compound  symmetry  method  result
Ti3N2  R-3c  GGA-PBEsol  net magnetic moment 0.00 μB/atom
Mo2GaC MAX phase  P63/mmc, No. 194  r2SCAN meta-GGA  bulk modulus 204 GPa